First-principles data

bare Cu(111) surface, surface Cu atom (bonded to 9 Cu, and to N of the adsorbate; 0.2 Å above the adsorbate-free surface's top heavy atom; one of 2 alike) beside the adsorbed product of the step Ti(NMe2)4 → Ti(NMe2)3* + NMe2*, θ = 1.14 nm⁻²
functional: PBEsol ΔSCF on r2SCAN+rVV10 geometries
remark: its lab check passed, but had no case like this; the product may have lower forms
Cu 2p3/2 core-level binding energy relative to EF (calibrated against one experimental peak): 932.47 eV
Cu 2p3/2 binding energy shift relative to the substrate peak: -0.34 eV